Calculated properties

orthorhombic CdRb$_{2}$O$_{2}$ (Pbcn), (001) face, thickness t = 12.6 Å; PET-OMat-S (machine-learned potential); specific surface energy: 0.30 J/m^2
orthorhombic Pd$_{2}$YbSi (Pnma), (010) face, thickness t = 10.3 Å; HSE06 (remark: doubtful: it includes the strain energy of another functional's geometry); specific surface energy: 1.22 J/m^2
tetragonal TlNa$_{2}$PS$_{4}$ (I-42m), (100) face, thickness t = 7.0 Å; r2SCAN; specific surface energy: 0.29 J/m^2
tetragonal Au$_{2}$RhSc (I-4m2), (100) face, thickness t = 4.0 Å; r2SCAN; specific surface energy: 1.50 J/m^2
orthorhombic NbCuK$_{2}$S$_{4}$ (Fddd), (100) face, thickness t = 6.9 Å; PET-MAD-S 1.6 (machine-learned potential); specific surface energy: 1.07 J/m^2
rhombohedral ordered GaP$_{0.5}$As$_{0.5}$ (R-3m), (11-20) face, thickness t = 9.8 Å; PET-OMAD-S (machine-learned potential); specific surface energy: 0.73 J/m^2
monoclinic BiCuBaSe$_{3}$ (P2$_{1}$/m), (010) face, thickness t = 6.2 Å; MACE-MPA-0+D3(BJ) (machine-learned potential); specific surface energy: 0.70 J/m^2
tetragonal RhLaPF (P4/nmm), (100) face, thickness t = 3.9 Å; r2SCAN; specific surface energy: 1.02 J/m^2
Ta3Mo4 (I4/mmm), (101) surface, 9.5 Å film; EAM (force field); specific surface energy: 2.51 J/m^2
RuNi3Cu2 (P3m1), (11-20) surface, 7.6 Å film; PET-OMat-S (machine-learned potential); specific surface energy: 2.13 J/m^2
trigonal Au$_{2}$CaBaAs$_{2}$ (P-3m1), (11-20) face, thickness t = 6.7 Å; MS1 (remark: doubtful: it includes the strain energy of another functional's geometry); specific surface energy: 0.80 J/m^2
rhombohedral ScO (scandium(II) oxide) (R-3m), (11-20) face, thickness t = 4.9 Å; r2SCAN; specific surface energy: 1.33 J/m^2
tetragonal NiPdPtCo (I-4m2), (100) face, thickness t = 5.6 Å; vdW-DF-cx (remark: doubtful: it includes the strain energy of another functional's geometry); specific surface energy: 2.60 J/m^2
hexagonal PtY$_{3}$Mg$_{3}$Si$_{2}$ (P-62m), (10-10) face, thickness t = 18.6 Å; HSE06 (remark: doubtful: it includes the strain energy of another functional's geometry); specific surface energy: 1.36 J/m^2
orthorhombic Ti$_{5}$Te (Cmmm), (100) face, thickness t = 8.1 Å; HSE03 (remark: doubtful: it includes the strain energy of another functional's geometry); specific surface energy: 1.59 J/m^2
Ni2CuAl2 (P3m1), (11-20) surface, 4.0 Å film; SevenNet-l3i5 (machine-learned potential); specific surface energy: 1.45 J/m^2